Relaxed structures from a DFT study of Ag at the coincidence interface of Ir(111) with β-Si3N4(0001)

They can include metastable forms and reference structures, such as a clean host or a free molecule. Learned potentials proposed many of the starting structures, and made any amorphous part.

A slab (AgIr125N96Si72), relaxed in r2SCAN with the first 67 atoms held:
294
Lattice="13.5935 0 0 -6.7967 11.7723 0 0 0 34.08" pbc="T T F"
N 4.512 0.007 15.265
N 11.263 1.143 15.309
N 2.021 1.412 15.267
N 6.974 1.462 15.267
Si 5.238 1.579 15.294
N 4.63 4.959 15.343
N 0.153 5.286 15.309
N 8.916 5.365 15.309
N -2.256 8.92 15.267
N 1.944 9.202 15.343
N 6.962 9.406 15.343
Si -1.286 10.365 15.294
Si -4.009 11.622 15.294
Si -1.24 2.526 15.41
Si 9.57 3.73 15.41
Si -1.59 5.539 15.41
Si 5.612 6.444 15.424
Si 2.74 7.608 15.424
Si 5.184 9.514 15.424
N 11.308 3.931 15.517
N 4.512 7.856 15.495
Si 10.638 0.276 16.682
Si 7.883 1.437 16.733
Si 1.588 2.211 16.733
N 4.718 2.366 16.71
N 2.419 3.825 16.675
Si 4.221 4.007 16.731
Si 1.216 5.178 16.682
Si 8.479 6.34 16.682
N 6.784 6.451 16.665
N 2.16 6.59 16.665
N -4.545 8.058 16.675
Si -2.731 8.146 16.733
Si 7.99 9.528 16.731
Si 1.325 10.032 16.731
N -0.345 10.422 16.71
N 4.593 10.525 16.665
N -4.431 10.778 16.71
N 2.068 11.683 16.675
N -0.155 2.509 16.801
N 9.012 2.798 16.801
N -2.118 6.487 16.801
Ir 4.514 1.592 18.641
Ir 10.074 1.666 18.585
Ir 0.295 3.995 18.585
Ir 9.963 6.134 18.585
Ir -3.658 10.989 18.641
Ir -0.913 10.986 18.641
Ir -0.835 1.588 18.661
Ir 8.554 3.848 18.661
Ir 7.115 6.255 18.73
Ir -0.98 6.359 18.661
Ir 1.825 6.401 18.73
Ir 4.596 10.91 18.73
Ir 11.308 3.931 18.84
Ir 3.032 3.961 18.783
Ir 5.827 3.951 18.783
Ir 8.624 8.521 18.783
Ir 0.473 8.669 18.783
Ir 7.236 10.947 18.783
Ir 1.879 11.084 18.783
Ir 1.815 1.53 18.889
Ir 7.179 1.582 18.889
Ir 4.49 6.31 18.857
Ir 3.184 8.647 18.857
Ir 5.862 8.61 18.857
Ir -2.255 8.682 18.889
N 4.512 0.007 6.501
N 11.309 3.932 6.52
N 4.512 7.855 6.52
N 11.291 1.085 6.722
N 2.057 1.45 6.714
N 6.988 1.412 6.714
N 4.492 5.014 6.719
N 0.189 5.34 6.722
N 8.852 5.37 6.722
N -2.307 8.933 6.714
N 2.061 9.293 6.718
N 6.983 9.26 6.718
Si 2.811 0.054 6.942
Si 5.403 1.457 6.942
Si -1.475 10.283 6.942
Si 12.119 2.437 6.958
Si 9.608 3.977 6.958
Si -1.396 5.381 6.958
Si 5.324 6.362 6.957
Si 2.812 7.899 6.957
Si 5.399 9.306 6.957
N 9.045 0.006 8.085
Si 10.8 0.193 8.063
Si 8.006 1.433 8.056
Si 1.53 2.321 8.055
N 4.71 2.466 8.139
N 2.246 3.933 8.085
Si 4.002 4.121 8.059
Si 1.207 5.36 8.063
Si 8.326 6.242 8.063
N 9.041 7.855 8.085
Si -2.797 8.041 8.056
Si 8.002 9.281 8.059
Si 1.533 10.165 8.059
N -0.255 10.38 8.14
N -4.512 10.721 8.14
N -0.257 2.537 8.157
N 9.087 2.872 8.157
N -2.091 6.386 8.157
N 6.54 6.459 8.158
N 2.288 6.797 8.158
N 4.707 10.311 8.158
N 4.512 0.007 9.529
N 11.334 1.014 9.582
N 1.973 1.447 9.571
N 7.028 1.486 9.571
Si 5.262 1.639 9.603
Si -1.248 2.469 9.625
Si 9.524 3.765 9.625
N 11.309 3.932 9.56
N 4.535 4.943 9.579
N 0.229 5.412 9.582
N 8.77 5.368 9.582
Si -1.536 5.561 9.625
Si 5.549 6.394 9.625
Si 2.728 7.689 9.625
N 4.512 7.856 9.559
N -2.262 8.861 9.571
N 1.979 9.292 9.579
N 7.023 9.331 9.579
Si 5.26 9.484 9.625
Si -1.247 10.315 9.603
Si -4.072 11.614 9.603
N 9.046 0.005 11.026
Si 10.808 0.187 11.016
Si 8.008 1.441 11.005
Si 1.522 2.319 11.005
N -0.251 2.49 11.048
N 4.749 2.501 11.021
N 9.043 2.89 11.049
N 2.247 3.935 11.027
Si 4.01 4.12 11.016
Si 1.208 5.371 11.016
Si 8.316 6.237 11.016
N -2.053 6.414 11.049
N 6.546 6.41 11.047
N 2.243 6.816 11.047
N 9.04 7.854 11.026
Si -2.792 8.035 11.005
Si 7.998 9.288 11.016
Si 1.528 10.158 11.016
N -0.244 10.328 11.021
N 4.747 10.34 11.047
N -4.563 10.738 11.02
N 4.512 0.007 12.428
N 2 1.444 12.445
N 7.012 1.464 12.445
N -2.273 8.886 12.445
N 11.325 1.044 12.459
Si 5.238 1.629 12.451
Si -1.246 2.493 12.494
Si 9.543 3.751 12.494
N 11.309 3.932 12.508
N 4.529 4.974 12.465
N 0.208 5.389 12.459
N 8.8 5.361 12.459
Si -1.558 5.55 12.494
Si 5.557 6.423 12.495
Si 2.749 7.667 12.496
N 4.512 7.856 12.501
N 2.009 9.282 12.465
N 6.999 9.31 12.465
Si 5.23 9.477 12.495
Si -1.244 10.34 12.451
Si -4.053 11.598 12.451
Si 10.815 0.194 13.895
Si 8.011 1.446 13.879
Si 1.517 2.318 13.879
N -0.255 2.484 13.935
N 4.744 2.499 13.879
N 9.04 2.898 13.935
N 2.251 3.941 13.937
Si 4.031 4.121 13.905
Si 1.199 5.372 13.895
Si 8.319 6.228 13.895
N -2.046 6.413 13.935
N 6.56 6.425 13.922
N 2.25 6.797 13.922
N 9.033 7.855 13.937
Si -2.789 8.03 13.879
Si 7.987 9.307 13.905
Si 1.518 10.139 13.905
N -0.243 10.333 13.879
N 4.727 10.344 13.922
N -4.559 10.734 13.879
N 2.252 11.771 13.937
Ir 11.317 0.819 20.843
Ir 0.403 5.487 20.844
Ir 8.612 5.475 20.84
Ir 0.423 0.787 20.997
Ir 3.198 0.764 20.951
Ir 5.828 0.761 20.952
Ir 8.602 0.817 21.022
Ir -0.929 3.137 21.005
Ir 1.762 3.137 21.021
Ir 4.484 3.135 20.958
Ir 9.947 3.147 21.003
Ir 7.237 3.155 20.995
Ir -2.279 5.495 21.003
Ir 3.112 5.493 20.971
Ir 5.867 5.466 20.984
Ir -3.624 7.823 21.019
Ir -0.919 7.838 20.997
Ir 7.252 7.817 20.97
Ir 1.772 7.87 20.983
Ir 4.512 7.851 21.02
Ir -4.985 10.187 20.955
Ir 0.444 10.232 20.955
Ir 3.171 10.242 20.972
Ir 5.9 10.217 20.985
Ir -2.286 10.257 20.953
Ir 4.513 0.003 23.217
Ir 7.23 0.009 23.178
Ir 9.956 -0.001 23.189
Ir 0.42 2.352 23.203
Ir 3.151 2.354 23.18
Ir 5.872 2.363 23.194
Ir 8.591 2.371 23.204
Ir 11.301 2.352 23.183
Ir -0.919 4.711 23.181
Ir 1.794 4.721 23.189
Ir 4.502 4.708 23.183
Ir 7.221 4.723 23.198
Ir 9.949 4.719 23.187
Ir -2.274 7.059 23.204
Ir 0.449 7.068 23.196
Ir 3.143 7.074 23.193
Ir 5.871 7.053 23.193
Ir 8.583 7.062 23.192
Ir -3.637 9.415 23.174
Ir -0.92 9.42 23.195
Ir 1.796 9.435 23.185
Ir 4.527 9.425 23.194
Ir 7.243 9.41 23.182
Ir -5.006 11.77 23.197
Ir 5.868 11.762 23.196
Ir 1.791 1.569 25.415
Ir 4.504 1.57 25.393
Ir 7.227 1.577 25.413
Ir 9.954 1.579 25.393
Ir 12.67 1.57 25.406
Ir 0.431 3.926 25.393
Ir 3.141 3.924 25.397
Ir 5.868 3.928 25.403
Ir 8.59 3.932 25.403
Ir 11.314 3.925 25.408
Ir -0.919 6.28 25.404
Ir 1.789 6.281 25.403
Ir 4.51 6.281 25.403
Ir 7.235 6.278 25.404
Ir 9.954 6.277 25.393
Ir -2.279 8.638 25.413
Ir 0.436 8.636 25.399
Ir 3.154 8.638 25.399
Ir 5.875 8.636 25.402
Ir 8.598 8.635 25.398
Ir -3.639 10.991 25.393
Ir -0.923 10.998 25.388
Ir 1.798 11.001 25.394
Ir 4.514 10.997 25.402
Ir 7.231 10.994 25.403
Ir 0.407 0.769 27.591
Ir 3.184 0.769 27.585
Ir 5.877 0.785 27.577
Ir 8.591 0.794 27.574
Ir 11.298 0.785 27.575
Ir 4.522 3.15 27.561
Ir 7.232 3.142 27.579
Ir 9.95 3.145 27.578
Ir -0.936 3.15 27.577
Ir 1.788 3.17 27.582
Ir -2.286 5.493 27.577
Ir 0.435 5.499 27.575
Ir 3.154 5.502 27.569
Ir 5.874 5.495 27.576
Ir 8.592 5.501 27.575
Ir -3.636 7.845 27.573
Ir 7.231 7.844 27.569
Ir -0.925 7.854 27.579
Ir 1.791 7.854 27.574
Ir 4.513 7.851 27.576
Ir -5.005 10.195 27.56
Ir -2.281 10.203 27.577
Ir 0.44 10.202 27.558
Ir 3.153 10.206 27.567
Ir 5.873 10.203 27.574
Ag 1.785 1.565 29.813

A slab (AgIr125N96Si72), relaxed in r2SCAN with the first 67 atoms held:
294
Lattice="13.5935 0 0 -6.7967 11.7723 0 0 0 34.08" pbc="T T F"
N 4.512 0.007 15.265
N 11.263 1.143 15.309
N 2.021 1.412 15.267
N 6.974 1.462 15.267
Si 5.238 1.579 15.294
N 4.63 4.959 15.343
N 0.153 5.286 15.309
N 8.916 5.365 15.309
N -2.256 8.92 15.267
N 1.944 9.202 15.343
N 6.962 9.406 15.343
Si -1.286 10.365 15.294
Si -4.009 11.622 15.294
Si -1.24 2.526 15.41
Si 9.57 3.73 15.41
Si -1.59 5.539 15.41
Si 5.612 6.444 15.424
Si 2.74 7.608 15.424
Si 5.184 9.514 15.424
N 11.308 3.931 15.517
N 4.512 7.856 15.495
Si 10.638 0.276 16.682
Si 7.883 1.437 16.733
Si 1.588 2.211 16.733
N 4.718 2.366 16.71
N 2.419 3.825 16.675
Si 4.221 4.007 16.731
Si 1.216 5.178 16.682
Si 8.479 6.34 16.682
N 6.784 6.451 16.665
N 2.16 6.59 16.665
N -4.545 8.058 16.675
Si -2.731 8.146 16.733
Si 7.99 9.528 16.731
Si 1.325 10.032 16.731
N -0.345 10.422 16.71
N 4.593 10.525 16.665
N -4.431 10.778 16.71
N 2.068 11.683 16.675
N -0.155 2.509 16.801
N 9.012 2.798 16.801
N -2.118 6.487 16.801
Ir 4.514 1.592 18.641
Ir 10.074 1.666 18.585
Ir 0.295 3.995 18.585
Ir 9.963 6.134 18.585
Ir -3.658 10.989 18.641
Ir -0.913 10.986 18.641
Ir -0.835 1.588 18.661
Ir 8.554 3.848 18.661
Ir 7.115 6.255 18.73
Ir -0.98 6.359 18.661
Ir 1.825 6.401 18.73
Ir 4.596 10.91 18.73
Ir 11.308 3.931 18.84
Ir 3.032 3.961 18.783
Ir 5.827 3.951 18.783
Ir 8.624 8.521 18.783
Ir 0.473 8.669 18.783
Ir 7.236 10.947 18.783
Ir 1.879 11.084 18.783
Ir 1.815 1.53 18.889
Ir 7.179 1.582 18.889
Ir 4.49 6.31 18.857
Ir 3.184 8.647 18.857
Ir 5.862 8.61 18.857
Ir -2.255 8.682 18.889
Ag 9.181 1.637 5.538
N 4.535 -0.001 6.496
N 11.298 3.93 6.528
N 4.512 7.845 6.517
N 11.226 1.101 6.694
N 2.076 1.442 6.705
N 7.031 1.398 6.713
Si 9.463 3.819 6.733
N 4.492 5.004 6.71
N 0.166 5.339 6.734
N 8.857 5.336 6.729
N -2.313 8.922 6.711
N 2.068 9.294 6.714
N 6.984 9.259 6.713
Si 2.825 0.045 6.942
Si 5.424 1.442 6.943
Si 12.093 2.468 6.949
Si -1.473 10.263 6.946
Si -1.424 5.358 6.974
Si 5.332 6.349 6.956
Si 2.814 7.892 6.959
Si 5.402 9.29 6.959
Si 1.527 2.307 8.045
Si 8.342 6.215 8.049
Si 10.79 0.18 8.082
Si 8.011 1.448 8.127
N -0.271 2.484 8.136
N 4.737 2.458 8.129
N 2.242 3.922 8.076
Si 4 4.116 8.053
Si 1.195 5.353 8.061
N 9.039 7.847 8.078
Si -2.802 8.027 8.058
Si 8.005 9.269 8.055
Si 1.526 10.147 8.066
N 4.711 10.313 8.15
N -0.255 10.373 8.141
N -4.509 10.714 8.134
N 2.239 11.769 8.08
N 9.05 2.873 8.192
N -2.097 6.385 8.168
N 6.543 6.453 8.154
N 2.284 6.793 8.156
N 4.506 0 9.523
N 11.333 1.007 9.572
N 1.973 1.443 9.563
N 7.011 1.465 9.592
Si 5.249 1.627 9.612
Si -1.25 2.468 9.622
Si 9.524 3.772 9.6
N 11.317 3.924 9.56
N 4.532 4.938 9.573
N 0.228 5.404 9.583
N 8.778 5.373 9.581
Si -1.54 5.555 9.627
Si 5.553 6.389 9.62
Si 2.729 7.681 9.626
N 4.512 7.854 9.551
N -2.266 8.858 9.57
N 1.978 9.287 9.579
N 7.024 9.33 9.574
Si 5.263 9.48 9.626
Si -1.253 10.306 9.608
Si -4.079 11.607 9.601
N 9.045 0.005 11.018
Si 10.807 0.184 11.018
Si 8.012 1.45 11.021
Si 1.523 2.315 11.002
N -0.25 2.481 11.041
N 4.742 2.497 11.02
N 9.044 2.896 11.045
N 2.246 3.932 11.021
Si 4.007 4.12 11.015
Si 1.206 5.366 11.017
Si 8.319 6.234 11.011
N 6.546 6.409 11.043
N 2.244 6.812 11.046
N 9.039 7.854 11.023
Si -2.792 8.031 11.007
Si 7.998 9.284 11.016
Si 1.526 10.157 11.019
N -0.245 10.324 11.019
N 4.745 10.339 11.043
N -4.566 10.736 11.018
N -2.052 6.412 11.05
N 4.512 0.006 12.423
N 2.001 1.442 12.441
N 7.011 1.466 12.45
N -2.274 8.885 12.444
N 11.326 1.042 12.454
Si 5.237 1.628 12.455
Si -1.245 2.493 12.492
Si 9.542 3.752 12.49
N 11.31 3.93 12.506
N 4.529 4.973 12.462
N 0.208 5.387 12.459
N 8.8 5.363 12.457
Si -1.558 5.549 12.496
Si 5.558 6.422 12.494
Si 2.749 7.665 12.496
N 4.512 7.855 12.495
N 2.008 9.281 12.463
N 6.998 9.31 12.463
Si 5.23 9.475 12.496
Si -1.245 10.337 12.453
Si -4.053 11.596 12.451
N 9.049 -0.001 13.931
Si 10.815 0.195 13.896
Si 8.013 1.448 13.884
Si 1.517 2.317 13.879
N -0.255 2.483 13.932
N 4.742 2.499 13.877
N 9.042 2.898 13.934
N 2.251 3.94 13.932
Si 4.031 4.122 13.907
Si 1.198 5.371 13.897
Si 8.319 6.227 13.895
N -2.046 6.413 13.934
N 6.559 6.425 13.919
N 2.25 6.797 13.92
N 9.032 7.855 13.933
Si -2.789 8.03 13.881
Si 7.986 9.305 13.907
Si 1.518 10.139 13.907
N -0.242 10.333 13.876
N 4.727 10.344 13.919
N -4.559 10.734 13.876
Ir 11.316 0.82 20.842
Ir 0.402 5.488 20.844
Ir 8.612 5.476 20.844
Ir 0.421 0.787 20.996
Ir 3.197 0.765 20.951
Ir 5.828 0.763 20.952
Ir 8.601 0.818 21.022
Ir -0.932 3.138 21.004
Ir 1.761 3.139 21.02
Ir 4.485 3.137 20.956
Ir 9.947 3.148 21.004
Ir 7.236 3.155 20.995
Ir -2.28 5.497 21.004
Ir 3.112 5.494 20.971
Ir 5.865 5.468 20.985
Ir -3.624 7.825 21.02
Ir -0.92 7.84 20.997
Ir 7.251 7.819 20.971
Ir 1.771 7.871 20.983
Ir 4.511 7.852 21.02
Ir -4.986 10.186 20.954
Ir 0.443 10.232 20.955
Ir 3.169 10.243 20.973
Ir 5.898 10.217 20.986
Ir -2.287 10.257 20.953
Ir 1.789 0.001 23.196
Ir 4.511 0.005 23.217
Ir 7.229 0.01 23.179
Ir 9.954 0 23.189
Ir 0.421 2.352 23.203
Ir 3.147 2.355 23.18
Ir 5.868 2.364 23.197
Ir 8.589 2.373 23.205
Ir 11.302 2.353 23.188
Ir -0.919 4.711 23.185
Ir 1.792 4.723 23.189
Ir 4.498 4.708 23.187
Ir 7.22 4.725 23.196
Ir 9.946 4.721 23.185
Ir -2.275 7.061 23.204
Ir 0.447 7.07 23.197
Ir 3.141 7.076 23.193
Ir 5.868 7.055 23.193
Ir 8.581 7.063 23.19
Ir -3.64 9.42 23.178
Ir -0.922 9.422 23.196
Ir 1.794 9.437 23.186
Ir 4.524 9.427 23.194
Ir 7.241 9.415 23.186
Ir 5.866 11.763 23.195
Ir 1.789 1.571 25.413
Ir 4.504 1.573 25.391
Ir 7.226 1.58 25.413
Ir 9.951 1.582 25.393
Ir 12.664 1.573 25.403
Ir 0.426 3.93 25.392
Ir 3.141 3.928 25.395
Ir 5.869 3.932 25.401
Ir 8.588 3.934 25.403
Ir 11.307 3.929 25.404
Ir -0.923 6.282 25.404
Ir 1.786 6.283 25.405
Ir 4.509 6.284 25.403
Ir 7.233 6.28 25.404
Ir 9.951 6.279 25.394
Ir -2.281 8.639 25.413
Ir 0.434 8.638 25.401
Ir 3.152 8.641 25.401
Ir 5.872 8.637 25.402
Ir 8.596 8.631 25.395
Ir -3.64 10.989 25.391
Ir -0.926 11 25.39
Ir 1.796 11.003 25.396
Ir 4.512 10.999 25.404
Ir 7.228 10.992 25.401
Ir 0.434 0.787 27.582
Ir 3.154 0.788 27.576
Ir 5.867 0.788 27.577
Ir 8.588 0.796 27.575
Ir 11.302 0.788 27.575
Ir -0.931 3.148 27.576
Ir 1.785 3.141 27.573
Ir 4.511 3.147 27.56
Ir 7.226 3.145 27.579
Ir 9.951 3.148 27.578
Ir -2.286 5.493 27.577
Ir 0.436 5.497 27.576
Ir 3.147 5.5 27.57
Ir 5.869 5.496 27.577
Ir 8.589 5.503 27.576
Ir 7.229 7.85 27.569
Ir -3.64 7.851 27.574
Ir -0.928 7.857 27.579
Ir 1.788 7.854 27.575
Ir 4.51 7.854 27.577
Ir -5.009 10.208 27.561
Ir -2.287 10.211 27.578
Ir 0.435 10.206 27.56
Ir 3.153 10.21 27.569
Ir 5.874 10.212 27.575

A slab (AgIr124N96Si72), relaxed in r2SCAN with the first 67 atoms held:
293
Lattice="13.5935 0 0 -6.7967 11.7723 0 0 0 34.08" pbc="T T F"
N 4.512 0.007 15.265
N 11.263 1.143 15.309
N 2.021 1.412 15.267
N 6.974 1.462 15.267
Si 5.238 1.579 15.294
N 4.63 4.959 15.343
N 0.153 5.286 15.309
N 8.916 5.365 15.309
N -2.256 8.92 15.267
N 1.944 9.202 15.343
N 6.962 9.406 15.343
Si -1.286 10.365 15.294
Si -4.009 11.622 15.294
Si -1.24 2.526 15.41
Si 9.57 3.73 15.41
Si -1.59 5.539 15.41
Si 5.612 6.444 15.424
Si 2.74 7.608 15.424
Si 5.184 9.514 15.424
N 11.308 3.931 15.517
N 4.512 7.856 15.495
Si 10.638 0.276 16.682
Si 7.883 1.437 16.733
Si 1.588 2.211 16.733
N 4.718 2.366 16.71
N 2.419 3.825 16.675
Si 4.221 4.007 16.731
Si 1.216 5.178 16.682
Si 8.479 6.34 16.682
N 6.784 6.451 16.665
N 2.16 6.59 16.665
N -4.545 8.058 16.675
Si -2.731 8.146 16.733
Si 7.99 9.528 16.731
Si 1.325 10.032 16.731
N -0.345 10.422 16.71
N 4.593 10.525 16.665
N -4.431 10.778 16.71
N 2.068 11.683 16.675
N -0.155 2.509 16.801
N 9.012 2.798 16.801
N -2.118 6.487 16.801
Ir 4.514 1.592 18.641
Ir 10.074 1.666 18.585
Ir 0.295 3.995 18.585
Ir 9.963 6.134 18.585
Ir -3.658 10.989 18.641
Ir -0.913 10.986 18.641
Ir -0.835 1.588 18.661
Ir 8.554 3.848 18.661
Ir 7.115 6.255 18.73
Ir -0.98 6.359 18.661
Ir 1.825 6.401 18.73
Ir 4.596 10.91 18.73
Ir 11.308 3.931 18.84
Ir 3.032 3.961 18.783
Ir 5.827 3.951 18.783
Ir 8.624 8.521 18.783
Ir 0.473 8.669 18.783
Ir 7.236 10.947 18.783
Ir 1.879 11.084 18.783
Ir 1.815 1.53 18.889
Ir 7.179 1.582 18.889
Ir 4.49 6.31 18.857
Ir 3.184 8.647 18.857
Ir 5.862 8.61 18.857
Ir -2.255 8.682 18.889
N 4.512 0.007 6.502
N 11.309 3.931 6.52
N 4.512 7.856 6.52
N 11.292 1.085 6.722
N 2.058 1.45 6.714
N 6.989 1.412 6.714
N 4.493 5.014 6.718
N 0.189 5.34 6.722
N 8.852 5.369 6.722
N -2.307 8.933 6.714
N 2.061 9.293 6.718
N 6.983 9.259 6.718
Si 2.811 0.054 6.942
Si 5.403 1.457 6.942
Si -1.474 10.283 6.942
Si 12.12 2.436 6.958
Si 9.609 3.977 6.958
Si -1.395 5.381 6.958
Si 5.325 6.362 6.957
Si 2.812 7.899 6.957
Si 5.399 9.306 6.957
N 9.045 0.006 8.084
Si 10.8 0.193 8.063
Si 8.006 1.433 8.056
Si 1.531 2.321 8.056
N 4.71 2.466 8.139
N 2.247 3.933 8.084
Si 4.002 4.121 8.058
Si 1.207 5.36 8.063
Si 8.326 6.241 8.063
N 9.041 7.854 8.084
Si -2.798 8.041 8.055
Si 8.002 9.281 8.058
Si 1.533 10.165 8.058
N -0.254 10.379 8.139
N -4.512 10.722 8.139
N -0.256 2.537 8.157
N 9.087 2.872 8.157
N -2.091 6.386 8.157
N 6.541 6.459 8.158
N 2.288 6.797 8.158
N 4.707 10.311 8.158
N 4.512 0.007 9.529
N 11.335 1.014 9.582
N 1.974 1.447 9.571
N 7.029 1.486 9.571
Si 5.262 1.638 9.603
Si -1.248 2.469 9.625
Si 9.524 3.765 9.625
N 11.309 3.931 9.559
N 4.535 4.943 9.579
N 0.229 5.413 9.582
N 8.769 5.367 9.582
Si -1.536 5.561 9.625
Si 5.549 6.394 9.625
Si 2.728 7.689 9.625
N 4.512 7.856 9.558
N -2.263 8.861 9.571
N 1.978 9.292 9.579
N 7.023 9.331 9.579
Si 5.26 9.484 9.625
Si -1.247 10.314 9.603
Si -4.072 11.614 9.603
N 9.046 0.005 11.026
Si 10.808 0.187 11.016
Si 8.009 1.441 11.006
Si 1.522 2.319 11.005
N -0.25 2.49 11.048
N 4.749 2.501 11.02
N 9.043 2.89 11.048
N 2.247 3.935 11.026
Si 4.01 4.12 11.016
Si 1.208 5.37 11.016
Si 8.316 6.237 11.016
N -2.053 6.414 11.048
N 6.546 6.411 11.047
N 2.244 6.816 11.047
N 9.04 7.854 11.026
Si -2.792 8.035 11.005
Si 7.998 9.288 11.016
Si 1.528 10.158 11.016
N -0.244 10.328 11.02
N 4.746 10.34 11.047
N -4.563 10.738 11.02
N 4.512 0.007 12.428
N 2 1.443 12.445
N 7.012 1.465 12.445
N -2.272 8.886 12.445
N 11.325 1.044 12.459
Si 5.239 1.629 12.451
Si -1.246 2.493 12.494
Si 9.543 3.751 12.494
N 11.309 3.932 12.508
N 4.529 4.974 12.465
N 0.208 5.39 12.459
N 8.799 5.361 12.459
Si -1.558 5.55 12.494
Si 5.557 6.423 12.495
Si 2.749 7.667 12.495
N 4.512 7.856 12.501
N 2.008 9.281 12.465
N 6.999 9.311 12.465
Si 5.23 9.477 12.495
Si -1.243 10.34 12.451
Si -4.052 11.598 12.451
Si 10.815 0.194 13.895
Si 8.011 1.446 13.879
Si 1.517 2.318 13.879
N -0.255 2.485 13.935
N 4.743 2.499 13.879
N 9.041 2.897 13.935
N 2.251 3.941 13.936
Si 4.031 4.121 13.905
Si 1.199 5.372 13.895
Si 8.319 6.228 13.895
N -2.047 6.413 13.935
N 6.559 6.426 13.922
N 2.25 6.797 13.922
N 9.033 7.855 13.936
Si -2.789 8.03 13.879
Si 7.987 9.306 13.905
Si 1.518 10.139 13.905
N -0.243 10.334 13.878
N 4.727 10.344 13.922
N -4.558 10.734 13.879
N 2.252 11.771 13.936
Ir 8.612 5.475 20.843
Ir 5.83 0.761 20.95
Ir 11.31 0.814 20.853
Ir 0.404 5.494 20.855
Ir 0.422 0.786 20.995
Ir 3.204 0.759 20.959
Ir 8.6 0.816 21.021
Ir -0.93 3.136 21
Ir 1.761 3.138 21.017
Ir 4.485 3.136 20.953
Ir 9.947 3.146 21.001
Ir 7.238 3.153 20.994
Ir -2.279 5.496 21.001
Ir 3.115 5.492 20.969
Ir 5.867 5.466 20.983
Ir -3.622 7.824 21.018
Ir -0.919 7.841 20.995
Ir 7.252 7.816 20.969
Ir 1.773 7.872 20.98
Ir 4.512 7.85 21.018
Ir -4.984 10.183 20.951
Ir 0.443 10.23 20.961
Ir 3.17 10.239 20.97
Ir 5.901 10.215 20.982
Ir -2.284 10.256 20.95
Ir 4.515 0.001 23.216
Ir 7.232 0.006 23.185
Ir 9.961 -0.001 23.185
Ir 0.424 2.348 23.196
Ir 3.15 2.356 23.178
Ir 5.872 2.359 23.195
Ir 8.592 2.367 23.203
Ir 11.304 2.354 23.187
Ir -0.919 4.707 23.183
Ir 1.798 4.719 23.187
Ir 4.501 4.707 23.186
Ir 7.222 4.722 23.193
Ir 9.95 4.719 23.184
Ir -2.269 7.06 23.201
Ir 0.45 7.066 23.195
Ir 3.141 7.075 23.191
Ir 5.871 7.052 23.19
Ir 8.584 7.061 23.187
Ir -3.635 9.416 23.175
Ir -0.918 9.419 23.202
Ir 1.797 9.434 23.191
Ir 4.525 9.425 23.191
Ir 7.244 9.413 23.184
Ir -5.005 11.769 23.194
Ir 5.87 11.759 23.194
Ir 1.792 1.568 25.405
Ir 4.505 1.567 25.383
Ir 7.23 1.56 25.43
Ir 9.956 1.576 25.385
Ir 12.668 1.57 25.396
Ir 0.43 3.928 25.385
Ir 3.144 3.924 25.391
Ir 5.874 3.928 25.394
Ir 8.591 3.931 25.397
Ir 11.312 3.926 25.399
Ir -0.915 6.279 25.397
Ir 1.786 6.28 25.398
Ir 4.513 6.283 25.396
Ir 7.237 6.276 25.398
Ir 9.955 6.277 25.387
Ir -2.263 8.646 25.428
Ir 0.439 8.649 25.411
Ir 3.142 8.647 25.415
Ir 5.875 8.633 25.395
Ir 8.6 8.627 25.388
Ir -3.636 10.988 25.383
Ir -0.91 10.988 25.408
Ir 1.791 10.993 25.403
Ir 4.515 10.998 25.395
Ir 7.231 10.99 25.393
Ir 0.438 0.787 27.576
Ir 3.155 0.784 27.571
Ir 5.846 0.829 27.57
Ir 8.617 0.834 27.567
Ir 11.309 0.785 27.569
Ir -0.922 3.14 27.571
Ir 1.785 3.133 27.567
Ir 4.512 3.142 27.553
Ir 7.229 3.143 27.578
Ir 9.957 3.141 27.57
Ir -2.28 5.49 27.57
Ir 0.441 5.494 27.568
Ir 3.151 5.496 27.562
Ir 5.879 5.494 27.569
Ir 8.587 5.502 27.569
Ir -3.64 7.844 27.575
Ir -0.956 7.81 27.573
Ir 1.827 7.812 27.571
Ir 4.518 7.846 27.578
Ir 7.234 7.842 27.562
Ir -5.007 10.204 27.555
Ir -2.337 10.202 27.573
Ir 3.208 10.2 27.565
Ir 5.879 10.207 27.569
Ag 0.436 10.204 28.04
